Crystal & Symmetry & Theory & Result \\
\hline
Sr2ZnSbN & P21/m & r²SCAN+rVV10 & hole eff. mass (b direction) 0.095 m_e; m_h at 5° to [001] 0.88 m_e; m_h at 5° to the (100) plane normal 1.5 m_e \\
Cl₈K₃RbTl₄ & R-3m & r²SCAN+rVV10 & ab-plane hole mass 3.7 m_e; hole effective mass along [001] 2.1 m_e \\